Computed values

Calculations on a pair made of a N monovacancy and a substitutional Ge impurity at the Ga site (V_N–Ge_Ga) in hexagonal gallium(III) nitride (charge +1, spin 1/2, about C3v symmetry, nucleus: Ga with 4 N at 1.94 to 1.97 Å, 3.18 Å from the atom with the most spin, mean of 6 alike) with r²SCAN on HSE06 geometries (remark: the isotropic part lacks core polarization; in a test radical the isotropic part was over 25% off the all-electron value) yield an isotropic hyperfine parameter a(⁶⁹Ga) of -9.58 MHz and an anisotropic part (A∥ − a_iso)/2 of the ⁶⁹Ga hyperfine interaction of -0.45 MHz. Calculations on a pair made of a substitutional Ti impurity at the Ga site and a substitutional F impurity at the O site (Ti_Ga–F_O) in beta-gallia in C2/m (charge +1, spin 1/2, on the O site with 3 Ga at a mean 1.91 Å and the Ga site with 6 O at a mean 2.00 Å, about C1 symmetry, nucleus: Ga with 4 O at 1.83 to 1.88 Å, 3.45 Å from the atom with the most spin) with r²SCAN on HSE06 geometries (remark: rough, as it's sensitive to the k-mesh; the isotropic part lacks core polarization; in a test radical the isotropic part was over 25% off the all-electron value) yield an isotropic hyperfine parameter a(⁶⁹Ga) of 25.9 MHz and an anisotropic part (A∥ − a_iso)/2 of the ⁶⁹Ga hyperfine interaction of 0.78 MHz.